## tantalum trialuminide (TaAl3) (No. 139), D022 structure, in shear on (001) along [010], other stresses relaxed
DFT-r2SCAN results
remark: past the first instability in r2SCAN
distance between the Ta-Al neighbours that the load stretches most (at 24.5% shear strain): 3.414 Å
distance between the Ta-Al neighbours that the load stretches most (at 28% shear strain): 3.514 Å
distance between the Ta-Al neighbours that the load stretches most (at 30% shear strain): 3.574 Å
distance between the Ta-Al neighbours that the load stretches most (at 31.5% shear strain): 3.618 Å
distance between the Ta-Al neighbours that the load stretches most (at 33.2% shear strain): 3.674 Å